Computed values

| crystal | system | functional | remark | result |
|---|---|---|---|---|
| interfacial O occupying As or P lattice sites in the In0.5Ga0.5P/GaAs(001) heterostructure | 0.78×10¹⁴ per cm² | DFT-r2SCAN | - | segregation energy (from the interior of GaAs) -0.54 eV; segregation energy (from the interior of In0.5Ga0.5P) -0.01 eV |
| YGa2 (0001)/PbS (111) interface | - | r²SCAN+rVV10 | this method failed a lab check: work of separation | work of separation 2.39 J/m² |
| tin substituting for gallium at the Pt(001)/GaAs(001) interface | 1.56×10¹⁴ per cm² | DFT-HSE06 | the reference site may not be converged; a lone dopant may differ; an idealized interface; the same calculation in r2SCAN failed its lab check on Si and Ge | segregation energy (from the interior of GaAs) -1.50 eV |
| a-ZrO2–crystalline NbC interface, interfacial oxygen 4.5 nm⁻² | - | DFT-r2SCAN | a learned potential made the glass | work function of the parted electrode 5.231 eV |